SevenNet-0 (machine-learned potential) run on Sc2TiO5 [Cmcm] finished: lowest optical phonon at the zone centre (negative if imaginary) = 53.67 cm⁻¹